DFT results

[r²SCAN-L] ZnCdTe2 (P-4m2), -1.5% uniaxial strain along [110]: me* = 0.10 m₀
[PET-OMAD-S (machine-learned potential)] intermetallic Ti5Ir (P4/mmm): cell volume per atom = 15.8 Å³ per atom
[r2SCAN] InGaAlAs3 (indium gallium aluminum arsenide) (P3m1): computed band gap = 0.58 eV
[MEAM (force field)] intermetallic MnNi2Co (I4/mmm): bulk modulus B = 184 GPa
[PBEsol] intermetallic Gd3Pb7 (Cmmm): electronic density of states near the Fermi level (within about 0.2 eV) = 0.631 states/eV per atom, spin polarisation in the vicinity of the Fermi level = -30.26 %, largest local magnetic moment (spin contribution) = 7.011 μB
[PBEsol] IrRu7 (Fm-3m): formation energy per atom = 0.07 eV per atom
[PBEsol] ScInPbCl6 (scandium indium lead chloride) (P312), +1% strain applied along the [0001] axis: cell volume per atom = 30.8 Å³ per atom
[PET-OMat-S (machine-learned potential)] CoIr2PdGe4 (cobalt iridium palladium germanide) (Pm): formation energy per atom = -0.35 eV per atom
[HSE06] intermetallic VMoNi8 (P4/m), -1.6% strain applied along the [100] axis: cell volume per atom = 11.0 Å³ per atom
[PBEsol] Os2 S1 Sb2 Te1 (P-1): mh* (harmonic average over directions) = 0.674 m₀
[SOGGA11] Ag12NiIn3 (P4/mmm): electronic density of states near the Fermi level (within about 0.4 eV) = 0.380 states/eV per atom
[PBE0] C18H10F3NO6S4 (P-1), under 3 GPa: computed band gap = 2.37 eV
[DSH] MgSbTe2Br (C2/m): computed direct band gap = 2.030 eV
[PBEsol] Zr2GaB (R-3m): electronic density of states near the Fermi level (within about 0.2 eV) = 0.464 states/eV per atom, mean magnitude of the group velocity on the Fermi surface = 4.591 10⁵ m/s
[HSE06] intermetallic Ti5MoRu4 (P4/mmm), applied [001]–[110] shear of +1.5%: electronic density of states near the Fermi level (within about 0.2 eV) = 0.362 states/eV per atom, strain energy = 0.562 meV atom⁻¹, shear stress = 1.040 GPa
[HSE06] CaZnSi (calcium zinc silicide) (P63/mmc), (0001) biaxial strain, ε = -2.25%: computed band gap = 0.00 eV
[LAK] Ge3 O8 Sn5 (P4mm), (001) biaxial strain, ε = +2.4%: me* = 0.29 m₀
[PBEsol] AuCoS2 (gold cobalt sulfide) (P2/c): shear modulus (VRH average) = 46.63 GPa, Hill-averaged Young's modulus = 124.7 GPa, Poisson's ratio (Voigt–Reuss–Hill average) = 0.337, longitudinal sound speed in the polycrystalline material = 4.777 km/s, transverse sound velocity vt of the polycrystalline aggregate = 2.370 km/s, Debye temperature from elastic constants = 314.2 K
[r2SCAN] ScAl2N3 (scandium aluminum nitride) (Amm2): computed band gap = 2.47 eV
[Hartree-Fock] S2 Sb4 Se3 Te1 (Pm): computed band gap = 4.50 eV
[WC] As1 Ca4 Cl1 S2 (I4/mmm) (remark: doubtful): me* = 0.39 m₀
[r2SCAN] intermetallic Ba4Pd2Au (R-3m), at the lattice parameters of Ca4Pd2Au: nearest-neighbor distance averaged over all atoms = 3.024 Å, mean first-shell distance at the Ba site = 3.101 Å
[PBEsol+U] CaPuO4 (calcium plutonium oxide) (R-3m): cell volume per atom = 12.7 Å³ per atom
[HSE06] Ba2Mg2Sb3 (barium magnesium antimonide) (C2/m), uniaxial ε_[001] = +1%, ε⊥ = 0: computed direct band gap = 0.806 eV, strain energy = 0.723 meV atom⁻¹, σ_uniaxial (tensile > 0) = 0.707 GPa
[r2SCAN] Mg2C3 (Pnnm), +1% biaxial strain in the (001) plane: me* = 0.46 m₀
[PET-OMat-S (machine-learned potential)] intermetallic TaTiV5Pd (Immm) (remark: without LO-TO splitting): ω_max(Γ) = 263 cm⁻¹
[PBEsol] MgMn3Hg2Te6 (magnesium manganese mercury telluride) (C2): magnetization M = 1.24 Bohr magnetons per atom
[HSE06] intermetallic AuNiSn (P-62m), (11-20) biaxial strain, ε = +1.6%: electronic density of states near the Fermi level (within about 0.2 eV) = 0.415 states/eV per atom
[r2SCAN] CoRu2PdGe4 (Pm): magnetization M = 0.07 Bohr magnetons per atom
[AM05] KScRu2O6 (potassium scandium ruthenium oxide) (P4/mmm), under 6 GPa: cell volume per atom = 11.0 Å³ per atom
[r2SCAN] C2 Cr2 N3 Zr3 (R3m) (remark: doubtful: it includes the strain energy of another functional's geometry): formation energy per atom = -1.06 eV per atom
[LDA] intermetallic Ag13In3 (Amm2) (remark: doubtful: it includes the strain energy of another functional's geometry): formation energy per atom = -0.01 eV per atom